Calculations on ordered AlTe0.5S0.5 in P4/mmm with DFT-LDA yield a mean density of states in a window of roughly ±0.2 eV centred on E_F of 0.350 states/eV per atom and a ⟨v_F⟩ of 8.284 10⁵ m/s.